Computed values

## wurtzite GaN [P63mc], F on N's site next to Sc on Ga's site, net spin 0 μB at charge +2 and 1 μB at charge +1
r2SCAN meta-GGA results
remark: one charge is never the lowest (negative U); one vibration describes it poorly; such values missed their lab check
Huang–Rhys factor S for relaxation in charge state +2 from the geometry of charge state +1: 46
ħΩ (charge +2, +2/+1 configuration coordinate): 29 meV
ħΩ (charge +1, +2/+1 configuration coordinate): 29 meV
emission FWHM at 0 K for hole capture in charge state +1: 0.47 eV

## diamond-cubic Ge [Fd-3m], S on Ge's site next to interstitial F, net spin 1 μB at charge 0 and 0 μB at charge -1
HSE06 hybrid DFT results
remark: one charge is never the lowest (negative U); it has rearranged away from the named sites; one vibration describes it poorly; such values missed their lab check
Huang–Rhys factor S for relaxation in charge state 0 from the geometry of charge state -1: 45
ħΩ (charge 0, 0/-1 configuration coordinate): 10 meV
ħΩ (charge -1, 0/-1 configuration coordinate): 15 meV

## α-CaF2, missing Ca atom, spin magnetic moments of 0 and 1 μB in charge states 0 and -1, respectively
DD-r2SCAN results
remark: a lower electronic state was found; one vibration describes it poorly; such values missed their lab check
Huang–Rhys factor S for relaxation in charge state 0 from the geometry of charge state -1: 190
ħΩ (charge 0, 0/-1 configuration coordinate): 23 meV
Huang–Rhys factor S for relaxation in charge state -1 from the geometry of charge state 0: 180
ħΩ (charge -1, 0/-1 configuration coordinate): 35 meV

## alpha-quartz SiO2 [P3221], P on Si's site next to interstitial O, net spin 0 μB at charge +1 and 1 μB at charge 0, in a metastable form at charge 0
r2SCAN meta-GGA results
remark: one vibration describes it poorly; from an extrapolated curve; such values missed their lab check
Huang–Rhys factor S for relaxation in charge state +1 from the geometry of charge state 0: 56
Huang–Rhys factor S for relaxation in charge state 0 from the geometry of charge state +1: 120

## cuprite Cu2O, Cl at the O position, spin magnetic moments of 0 and 1 μB in charge states +1 and 0, respectively
HISS results
remark: it has rearranged away from the named sites; one charge is never the lowest (negative U); one vibration describes it poorly; such values missed their lab check
Huang–Rhys factor S for relaxation in charge state +1 from the geometry of charge state 0: 95
ħΩ (charge +1, +1/0 configuration coordinate): 15 meV
ħΩ (charge 0, +1/0 configuration coordinate): 16 meV
emission FWHM at 0 K for hole capture in charge state 0: 0.17 eV

## hexagonal La2O3 [P-3m1], interstitial O, net spin 0 μB at charge +2 and 1 μB at charge +1, in a metastable form at charge +1
r2SCAN meta-GGA results
remark: one charge is never the lowest (negative U); one vibration describes it poorly; from an extrapolated curve; such values missed their lab check
Huang–Rhys factor S for relaxation in charge state +2 from the geometry of charge state +1: 39
Huang–Rhys factor S for relaxation in charge state +1 from the geometry of charge state +2: 170

## monoclinic HfO2 [P21/c], vacancy of Hf next to interstitial H, net spin 0 μB at charge +1 and 1 μB at charge 0, in a metastable form at charge 0
HISS results
remark: a lower electronic state was found; one vibration describes it poorly; such values missed their lab check
Huang–Rhys factor S for relaxation in charge state +1 from the geometry of charge state 0: 39
ħΩ (charge +1, +1/0 configuration coordinate): 70 meV
Huang–Rhys factor S for relaxation in charge state 0 from the geometry of charge state +1: 140
ħΩ (charge 0, +1/0 configuration coordinate): 30 meV

## zincite (ZnO), Te at the O position, total spin moment of 0 μB in the +4 charge state and 1 μB in the +3 charge state, with a metastable structure in the +3 charge state
HISS results
remark: the same atoms are lower as another defect; a lower electronic state was found; one charge is never the lowest (negative U); an unsure charge correction; one vibration describes it poorly; such values missed their lab check
Huang–Rhys factor S for relaxation in charge state +4 from the geometry of charge state +3: 52
ħΩ (charge +4, +4/+3 configuration coordinate): 40 meV
Huang–Rhys factor S for relaxation in charge state +3 from the geometry of charge state +4: 50
ħΩ (charge +3, +4/+3 configuration coordinate): 26 meV
emission bandwidth at 0 K for electron capture by a center of charge +4: 0.36 eV